Simulation summary

r2SCAN gives substitutional selenium (SeC) in diamond (C) (charge +2) a distance from Se to C (the 4 nearest C) of 1.78 Å and a stretching force constant between Se and C (the 4 nearest C) of 23.5 eV/Å².